DFT results

| formula | symmetry | case | theory | volume per atom [Å3/atom] |
|---|---|---|---|---|
| GeSSe | Ima2 | - | PBEsol+D3 | 25.9 |
| La2Fe3ZnSb4 | P-4m2 | - | MACE-MPA-0 (machine-learned potential) | 21.5 |
| hexagonal Nb4Au3 | P6/mmm | - | r2SCAN+D3(BJ)-ATM | 17.7 |
| orthorhombic Hf2Ti2In | Pmmm | -1% biaxial strain in the (001) plane | PET-OMAD-S (machine-learned potential) | 19.3 |